1. free pair of neutral hydrogen and rhenium atoms, lowest electronic state found, relative to the separate atoms: scalar-relativistic PBE0 (remark: not checked against measurements) pair potential V(r) at r = 0.3 Å 504.1 eV, pair potential V(r) at r = 0.35 Å 346.8 eV, pair potential V(r) at r = 0.4 Å 246.4 eV
2. free pair of neutral cobalt and cadmium atoms, lowest electronic state found, relative to the separate atoms: scalar-relativistic MP2 (remark: not checked against measurements) pair potential V(r) at r = 1.6 Å 11.15 eV, pair potential V(r) at r = 1.8 Å 4.340 eV, pair potential V(r) at r = 2 Å 1.424 eV, pair potential V(r) at r = 2.2 Å 0.242 eV, pair potential V(r) at r = 2.4 Å -0.163 eV
3. free pair of neutral titanium and tin atoms, lowest electronic state found, relative to the separate atoms: scalar-relativistic PBE0 (remark: not checked against measurements) pair potential V(r) at r = 2 Å 1.460 eV, pair potential V(r) at r = 2.2 Å -0.402 eV, pair potential V(r) at r = 2.4 Å -1.503 eV
4. free pair of neutral helium and fluorine atoms, lowest electronic state found, relative to the separate atoms: scalar-relativistic ωB97M-V (remark: not checked against measurements) pair potential V(r) at r = 0.25 Å 296.2 eV, pair potential V(r) at r = 0.3 Å 191.8 eV, pair potential V(r) at r = 0.35 Å 127.7 eV, pair potential V(r) at r = 0.4 Å 87.16 eV, pair potential V(r) at r = 0.45 Å 60.99 eV, pair potential V(r) at r = 0.5 Å 43.85 eV
5. free pair of neutral barium and gold atoms, lowest electronic state found, relative to the separate atoms: scalar-relativistic Hartree-Fock (remark: not checked against measurements) pair potential V(r) at r = 0.4 Å 9211.1 eV, pair potential V(r) at r = 0.45 Å 6455.4 eV, pair potential V(r) at r = 0.5 Å 4681.1 eV, pair potential V(r) at r = 0.6 Å 2614.8 eV, pair potential V(r) at r = 0.7 Å 1515.5 eV, pair potential V(r) at r = 0.8 Å 921.3 eV
6. free pair of neutral iron and xenon atoms, lowest electronic state found, relative to the separate atoms: scalar-relativistic MP2 (remark: not checked against measurements) pair potential V(r) at r = 2 Å 3.462 eV, pair potential V(r) at r = 2.2 Å 1.821 eV, pair potential V(r) at r = 2.6 Å 0.863 eV, pair potential V(r) at r = 2.8 Å 0.639 eV, pair potential V(r) at r = 3 Å 0.389 eV, pair potential V(r) at r = 3.25 Å 0.180 eV
7. free pair of neutral magnesium and iridium atoms, lowest electronic state found, relative to the separate atoms: scalar-relativistic LDA (remark: not checked against measurements; lacks spin-orbit coupling, which matters here) pair potential V(r) at r = 0.9 Å 165.5 eV, pair potential V(r) at r = 1 Å 103.1 eV, pair potential V(r) at r = 1.1 Å 64.44 eV, pair potential V(r) at r = 1.2 Å 40.50 eV, pair potential V(r) at r = 1.3 Å 25.39 eV, pair potential V(r) at r = 1.4 Å 15.83 eV
8. free pair of neutral helium and indium atoms, lowest electronic state found, relative to the separate atoms: scalar-relativistic Hartree-Fock (remark: not checked against measurements) pair potential V(r) at r = 0.7 Å 84.45 eV, pair potential V(r) at r = 0.8 Å 55.08 eV, pair potential V(r) at r = 0.9 Å 36.14 eV, pair potential V(r) at r = 1 Å 23.68 eV, pair potential V(r) at r = 1.1 Å 15.66 eV, pair potential V(r) at r = 1.2 Å 10.49 eV
9. an isolated pair of neutral Na and Se atoms, lowest electronic state found, relative to the separate atoms: scalar-relativistic MP2 (remark: not checked against measurements) pair potential V(r) at r = 1.1 Å 39.52 eV, pair potential V(r) at r = 1.2 Å 26.74 eV, pair potential V(r) at r = 1.3 Å 18.44 eV, pair potential V(r) at r = 1.4 Å 12.71 eV, pair potential V(r) at r = 1.5 Å 8.545 eV, pair potential V(r) at r = 1.6 Å 5.461 eV
10. free pair of neutral beryllium and tungsten atoms, lowest electronic state found, relative to the separate atoms: scalar-relativistic LDA (remark: not checked against measurements; lacks spin-orbit coupling, which matters here) pair potential V(r) at r = 0.7 Å 155.3 eV, pair potential V(r) at r = 0.8 Å 92.97 eV, pair potential V(r) at r = 0.9 Å 55.88 eV, pair potential V(r) at r = 1 Å 33.84 eV, pair potential V(r) at r = 1.1 Å 20.87 eV, pair potential V(r) at r = 1.2 Å 13.29 eV
11. free pair of neutral lithium and zinc atoms, lowest electronic state found, relative to the separate atoms: scalar-relativistic PBE0 (remark: not checked against measurements) pair potential V(r) at r = 0.07 Å 10996.0 eV, pair potential V(r) at r = 0.1 Å 6442.8 eV, pair potential V(r) at r = 0.125 Å 4499.1 eV, pair potential V(r) at r = 0.15 Å 3283.7 eV, pair potential V(r) at r = 0.2 Å 1883.5 eV, pair potential V(r) at r = 0.25 Å 1155.2 eV
12. free pair of neutral magnesium and palladium atoms, lowest electronic state found, relative to the separate atoms: scalar-relativistic Hartree-Fock (remark: not checked against measurements) pair potential V(r) at r = 0.5 Å 1065.6 eV, pair potential V(r) at r = 0.6 Å 605.4 eV, pair potential V(r) at r = 0.7 Å 364.4 eV, pair potential V(r) at r = 0.8 Å 228.9 eV, pair potential V(r) at r = 0.9 Å 147.2 eV, pair potential V(r) at r = 1 Å 94.83 eV
13. free pair of neutral copper and osmium atoms, lowest electronic state found, relative to the separate atoms: scalar-relativistic r²SCAN (remark: not checked against measurements; lacks spin-orbit coupling, which matters here) pair potential V(r) at r = 1.6 Å 7.079 eV, pair potential V(r) at r = 1.8 Å 1.093 eV, pair potential V(r) at r = 2 Å -1.272 eV, pair potential V(r) at r = 2.2 Å -1.983 eV
14. an isolated pair of neutral Na and Ag atoms, lowest electronic state found, relative to the separate atoms: scalar-relativistic PBE0 (remark: not checked against measurements) pair potential V(r) at r = 1.1 Å 57.88 eV, pair potential V(r) at r = 1.2 Å 36.84 eV, pair potential V(r) at r = 1.3 Å 23.40 eV, pair potential V(r) at r = 1.4 Å 14.87 eV, pair potential V(r) at r = 1.5 Å 9.409 eV, pair potential V(r) at r = 1.6 Å 5.852 eV
15. an isolated pair of neutral Cl and Te atoms, lowest electronic state found, relative to the separate atoms: scalar-relativistic PBE0 (remark: not checked against measurements) pair potential V(r) at r = 2 Å -1.571 eV, pair potential V(r) at r = 2.2 Å -2.697 eV
16. free pair of neutral niobium and technetium atoms, lowest electronic state found, relative to the separate atoms: scalar-relativistic LDA (remark: not checked against measurements) pair potential V(r) at r = 1.3 Å 28.34 eV, pair potential V(r) at r = 1.4 Å 12.05 eV, pair potential V(r) at r = 1.5 Å 2.284 eV, pair potential V(r) at r = 1.6 Å -3.345 eV, pair potential V(r) at r = 1.8 Å -7.759 eV, pair potential V(r) at r = 2 Å -7.984 eV